First-principles data

r²SCAN+rVV10 gives P-31m strontium metaantimonate (11-20) covered by I4/mcm Zr2Ni (110) a shortest interatomic distance across the interface of 2.00 Å and an interfacial dipole of -1.21 eV.

r2SCAN meta-GGA predicts that crystalline AlTi deposited on a-HfSiO4, with 4.5 O/nm² at the interface (remark: a learned potential made the glass; this method failed its lab check) has an effective work function of the metal on the dielectric of 4.247 eV.

r²SCAN with hybrid band edges gives a-ScTbO3 in contact with silicon (100) (remark: a learned potential made the glass; this method failed its lab check; 4f levels left out) a valence band offset (barrier for holes) of 2.91 eV and an Ec(insulator) − Ev(semiconductor) of 2.76 eV.

r²SCAN+rVV10 gives Ia-3 Dy2O3(110) on Fm-3m ZrO2(110) a work of separation W_sep of 3.28 J/m2, a shortest interatomic distance across the interface of 2.09 Å and an interfacial dipole of -0.95 eV.

r²SCAN+rVV10 with HSE06 band edges predicts that I-43d Sc4C3 (110) covered by R-3m antimony (0001) (remark: this method failed a lab check: a barrier's change between two metals on one substrate) has an n-SBH of 1.08 eV and a p-SBH of -0.11 eV.

r²SCAN+rVV10 with HSE06 band edges gives F-43m zinc telluride (110) deposited on P-4m2 AlInAs2 (112) [zincblende (110)], coincidence cell 2 (remark: not checked against measurements) a band offset VBM(film) − VBM(substrate) of 0.01 eV and a band offset CBM(film) − CBM(substrate) of 0.64 eV.

r²SCAN with HSE06 band edges gives the InGaAs2 (110)/RuGa interface (remark: this method failed its lab check) an n-SBH of -0.03 eV and a p-SBH of 0.55 eV.

r²SCAN+rVV10 with HSE06 band edges gives R3c bismuth ferrite (11-20) covered by Fd-3m ZrW2 (110) (remark: this method failed a lab check: a barrier's change between two metals on one substrate) an n-SBH of 1.08 eV and a p-SBH of 2.30 eV.